Computed values

When UB$_{2}$O$_{6}$ (uranyl metaborate) (C2/c, No. 15) (at 300 K) is calculated with r2SCAN+rVV10, the lattice thermal conductivity within one 100 nm grain (a) is 3.8 W/(m K), the lattice thermal conductivity within one 100 nm grain (b) is 9.1 W/(m K) and the lattice thermal conductivity within one 100 nm grain (c) is 1.9 W/(m K).
We ran r2SCAN meta-GGA on LiHSeO$_{3}$ (lithium hydrogen selenite) (P2$_{1}$2$_{1}$2$_{1}$, No. 19) (at 300 K) and found that its lattice thermal conductivity within one 100 nm grain (a) is 1.4 W/(m K), its lattice thermal conductivity within one 100 nm grain (b) is 1.9 W/(m K) and its lattice thermal conductivity within one 100 nm grain (c) is 1.3 W/(m K).
When Zn2(BO3)(OH) (P21) (at 300 K) is calculated with r2SCAN meta-GGA, the lattice thermal conductivity within one 100 nm grain (a) is 2.9 W/(m K) and the lattice thermal conductivity within one 100 nm grain (b) is 4.4 W/(m K).
We ran r2SCAN meta-GGA on CaMg3(CO3)4 (R32) (at 300 K) and found that its lattice thermal conductivity within one 100 nm grain (a) is 3.5 W/(m K), its lattice thermal conductivity within one 100 nm grain (b) is 3.5 W/(m K) and its lattice thermal conductivity within one 100 nm grain (c) is 4.2 W/(m K).
When BaB$_{12}$H$_{12}$ (barium closo-dodecaborate) (P31c, No. 159) (at 600 K) is calculated with r2SCAN meta-GGA, the lattice thermal conductivity within one 100 nm grain (a) is 0.71 W/(m K), the lattice thermal conductivity within one 100 nm grain (b) is 0.71 W/(m K) and the lattice thermal conductivity within one 100 nm grain (c) is 0.80 W/(m K).
We ran r2SCAN meta-GGA on KSbB$_{2}$O$_{6}$ (Cc, No. 9) (at 300 K) and found that its lattice thermal conductivity within one 100 nm grain (a) is 1.9 W/(m K), its lattice thermal conductivity within one 100 nm grain (b) is 1.9 W/(m K) and its lattice thermal conductivity within one 100 nm grain (c) is 3.1 W/(m K).
We ran r2SCAN+rVV10 on CuC$_{4}$N$_{2}$H$_{4}$Cl$_{2}$ (C2/m, No. 12) (at 300 K) and found that its lattice thermal conductivity within one 100 nm grain (a) is 0.79 W/(m K), its lattice thermal conductivity within one 100 nm grain (b) is 3.8 W/(m K) and its lattice thermal conductivity within one 100 nm grain (c) is 1.4 W/(m K).
When NASICON-type TlZr$_{2}$P$_{3}$O$_{12}$ (at 300 K) is calculated with r2SCAN meta-GGA, the lattice thermal conductivity within one 100 nm grain (a) is 1.4 W/(m K), the lattice thermal conductivity within one 100 nm grain (b) is 1.4 W/(m K) and the lattice thermal conductivity within one 100 nm grain (c) is 1.5 W/(m K).